Simulation summary

compound & method & remark & result \\
\hline
Pm-3m TbZn(110) on Pm-3m MgAg(110) & r2SCAN+rVV10 & - & W$_{sep}$ 1.96 J/m^2; smallest cross-interface atomic separation 2.62 angstrom; work function of TbZn minus that of MgAg -0.471 eV \\
nickel antimonide (10$\bar{1}$1)/barium tungstate (001) stack & r2SCAN+rVV10 & this method failed a lab check: work of separation & W$_{sep}$ 0.722 J/m^2 \\